First-principles data

Within a learned potential, in random cells that it relaxed and DFT didn't, CuZn2GaTe4 (I-42m) (pair: Cu Zn) is found to have an energy of atomic ordering from a machine-learning force field (MLFF) of 16 meV atom⁻¹.